Calculated properties

Compound & System & Method & Remark & Result \\
\hline
interstitial H in amorphous InGaZnO$_4$ (cooling rate of 3 × 10¹² K/s) & sample average & r²SCAN + transition-state theory & a learned potential made the glass; the activation energy is too high, to judge by measurements & log10 of the defect's diffusivity in cm²/s (at 100 °C, Fermi level at the conduction band minimum, with trapping at charge -1) -17.4; log10 of the defect's diffusivity in cm²/s (at 200 °C, Fermi level at the conduction band minimum, with trapping at charge -1) -14.0; log10 of the defect's diffusivity in cm²/s (at 300 °C, Fermi level at the conduction band minimum, with trapping at charge -1) -11.8; log10 of the defect's diffusivity in cm²/s (at 400 °C, Fermi level at the conduction band minimum, with trapping at charge -1) -10.2 \\
bare anatase TiO2(101) & ordered monolayer of the phosphonic acid C12H11O3P (R-PO(OH)2 → RPO3H* + H*, R = biphenyl-4-yl, H* on a surface anion), 3.45 molecules per nm², 2 per cell & rev-vdW-DF2 & this kind of calculation missed its lab check & monolayer thickness (from the uncoated surface's top atom to the molecules', not counting H) 9.4 Å \\
Ta((CH3)3CN)(N(CH3)2)2(NH) adsorbed on N-terminated ε-TaN(10-11) & - & rev-vdW-DF2 & - & shortest bond from adsorbate Ta to surface N 2.30 Å; shortest bond from adsorbate Ta to surface Ta 3.15 Å; shortest bond from adsorbate H to surface Ta 2.21 Å; shortest bond from adsorbate N to surface Ta 2.12 Å; longest C-C bond length within the adsorbate 1.55 Å; longest Ta-N bond length within the adsorbate 2.23 Å \\
CH$_3$NC* dissociation to CH$_2$NC* + H* on the IrAl(110) surface exposing both Al and Ir & - & rev-vdW-DF2 & - & C-H distance in the transition state (breaking bond) 1.99 Å; magnitude of the transition state's imaginary frequency (rigid slab) 190 cm-1; net Bader charge on the adsorbate in the transition state -0.30 e; zero-point correction to the forward barrier -0.19 eV \\
clean W(110) & phenylphosphonic acid adsorbed, 1.13 nm² supercell & transition-state theory on optB88-vdW//r²SCAN+rVV10 & not checked against measurements & Arrhenius activation energy of molecular desorption (250 °C) 3.64 eV; log10 of the rate constant of molecular desorption in s⁻¹ (150 °C) -23.0; log10 of the rate constant of molecular desorption in s⁻¹ (250 °C) -14.7; log10 of the rate constant of molecular desorption in s⁻¹ (350 °C) -9.1; log10 of the rate constant of molecular desorption in s⁻¹ (450 °C) -5.1 \\
Al2O3 on Si(001) & Si atom (bonded to 2 O at 1.59 to 1.73 Å and 2 Si at 2.39 to 2.42 Å; 0.3 Å into the Si from the interface) in a stack & r²SCAN ΔSCF on HSE06 geometries & atoms' shifts narrowly missed their lab check; one small model of the interface; the frozen core made Si's shifts 12% too large in test molecules & core-level Si 2p binding-energy shift (relative to the mean line inside the Si) 1.82 eV \\
amorphous Si$_3$N$_4$ bearing 4.3 NH$_2$ groups and 4.3 NH groups per square nanometer & surface N atom (bonded to H and Si, and to C of the adsorbate; 0.4 Å below the adsorbate-free surface's top heavy atom) beside reacted MeCHO (inserted into a surface Si-N bond), adsorbed at an areal density of 0.86/nm² & r²SCAN ΔSCF on r²SCAN+rVV10 geometries & its lab check passed, but had no case like this; one small patch, and a learned potential made the glass; the surface is metastable, as it has a lower form; other products may be lower & core-level N 1s binding energy (from the vacuum level of the adsorbate-free surface, calibrated to one measured line) 402.12 eV; core-level N 1s binding-energy shift (relative to the substrate's own line) 1.10 eV; initial-state part of the N 1s shift (relative to the substrate's own line) 0.49 eV; final-state (screening) part of the N 1s shift (relative to the substrate's own line) 0.61 eV \\
clean Cu(111) & reaction [CH3O3S]* + HfCp(NMe2)3 → NMe2* + [CH3O3S]Hf(C5H5)(NMe2)2* (HfCp(NMe2)3 = (cyclopentadienyl)tris(dimethylamido)hafnium) at a full inhibitor layer of methanesulfonic acid (bound by MeSO3H → CH3SO3* + ½ H2; 5.4 per nm²), less one molecule per cell,, 1.48 nm² slab cell, gas phase at 10 Pa & transition-state theory on optB88-vdW//r²SCAN+rVV10 & not checked against measurements; an unconfirmed saddle; the product can fall back, so it assumes a further step that takes 1 s; the reference layer relaxed to a lower form; with estimated vibrations & log10 of the net rate per site in s⁻¹, ignoring competing reactions (150 °C) -9.0; log10 of the net rate per site in s⁻¹, ignoring competing reactions (250 °C) -8.3; log10 of the net rate per site in s⁻¹, ignoring competing reactions (350 °C) -9.3 \\
charge-compensated Al-doped tetragonal Hf$_{0.5}$Zr$_{0.5}$O$_2$ (P42/nmc) with Al on 12.5% of cation sites and vacancies on 3.12% of O sites & epitaxially strained to the (111) plane of the polar phase at 0% biaxial strain, in its own lowest-energy orientation, single Hf$_{14}$Zr$_{14}$Al$_4$O$_{62}$ SQS & r²SCAN+rVV10 & the tetragonal cell is distorted, and is tetragonal only on average & density 7.705 g/cm³; effective polar phonon frequency 282 cm-1 \\
monoclinic HfO2(010) between Pt(111) electrodes & O atom (bonded to 2 Hf at 2.00 to 2.06 Å and 1 Pt at 2.07 Å; 2.0 Å into the monoclinic HfO2(010) from the electrode's outer plane) in a stack & r²SCAN ΔSCF & atoms' shifts narrowly missed their lab check; one small model of the interface; the shift's zero is unsure by a few tenths of an eV & core-level O 1s binding-energy shift (relative to the mean line 3 to 5.5 Å from the metal in the monoclinic HfO2(010)) -0.41 eV \\
a single Mo adatom on Mo(110) with Pt in a quarter of its top layer & - & r²SCAN+rVV10 & this method missed its lab check on metal adatoms; the added element's arrangement is assumed & adsorption energy from the free atom (negative if bound) -4.938 eV \\
surface decomposition of SiCl$_2$I$_2$* to SiCl$_2$I* + I* on the Si termination of TiSi$_2$(111) in the C54 phase & - & harmonic transition-state theory on optB88-vdW//rev-vdW-DF2 & the same calculation in rev-vdW-DF2 missed its lab check on barriers & log10 of the forward rate constant in s⁻¹ (200 °C) 10.3; log10 of the forward rate constant in s⁻¹ (300 °C) 10.7; log10 of the forward rate constant in s⁻¹ (400 °C) 11.0; log10 of the backward rate constant in s⁻¹ (300 °C, per site at unit coverages) 0.6; log10 of the reaction probability per collision from the gas (300 °C) -0.9 \\